DFT results

At the r2SCAN meta-GGA level, PtPd3Te2Se6 (P1) shows an E_f of -0.35 eV/atom.

At the r2SCAN meta-GGA level, Mn2Ni3Zn (P-3m1) shows an E_f of -0.29 eV/atom.

At the r2SCAN-L level, Nb3GaC2 (P63/mmc) (remark: doubtful: it includes the strain energy of another functional's geometry) shows an E_f of -0.64 eV/atom.

At the TM level, CoPdS3 (R3c) (remark: doubtful: it includes the strain energy of another functional's geometry) shows an E_f of -0.33 eV/atom.

In the lab, KO4Cl (Pnma) shows a formation enthalpy of -433 kJ/mol, or -0.748 eV/atom (298 K). At the DFT (PBEsol) level, KO4Cl (P42/nmc) shows an E_f of -0.75 eV/atom.

According to RPA@r2SCAN, TaS2H (R3m) has an E_f of -1.04 eV/atom.

At the DFT (PBEsol) level, HfPo (P63/mmc) shows an E_f of -0.04 eV/atom.

According to SevenNet-0 (machine-learned potential), Sc4TaTiCo6 (I4/mmm) has an E_f of -0.41 eV/atom.

According to MS-PBEl, Pt4Al (I4/m) has an E_f of -0.50 eV/atom.

According to rev-vdW-DF2, ordered W0.5Mo0.5Se0.5Te1.5 (P3m1) has an E_f of -0.26 eV/atom.

At the DFT (PBEsol) level, BaSrCa2Se8 (P422) shows an E_f of -1.35 eV/atom.

At the DFT (PBEsol) level, PbGeSeO6 (P312) shows an E_f of -1.22 eV/atom.

According to DFT (PBEsol), In5AlP5As (P3m1) has an E_f of -0.24 eV/atom.

According to SevenNet-l3i5 (machine-learned potential), Ni9AuBi2 (P4/mmm) has an E_f of 0.14 eV/atom.

At the r2SCAN meta-GGA level, ordered Ga0.5Al0.5N (Pmm2) shows an E_f of -1.17 eV/atom.

According to DFT (PBEsol), Ac2HfN2Se2 (I4/mmm) has an E_f of -1.90 eV/atom.

At the PBEsol+D3(BJ) level, BaCa2NP (P4/mmm) shows an E_f of -0.99 eV/atom.

At the BEEF-vdW level, V3WSi2C6 (P3m1) shows an E_f of 0.15 eV/atom.

At the HSE06 hybrid DFT level, NiNb2O6 (P42/mnm) shows an E_f of -2.48 eV/atom.

According to r2SCAN meta-GGA, Fe7Pb (I4/mmm) (remark: doubtful: it includes the strain energy of another functional's geometry) has an E_f of 0.20 eV/atom.

At the GAM level, Fe8Co (I4/mmm) shows an E_f of -0.04 eV/atom.

At the DFT (PBEsol) level, Cs2MgSnTe4 (I-42m) shows an E_f of -0.75 eV/atom.

According to HSE06 hybrid DFT, VCu3 (P63/mmc) (remark: not the ground state) has an E_f of 0.07 eV/atom.

At the DFT (PBEsol) level, Li8Ge (I4/mmm) shows an E_f of -0.14 eV/atom.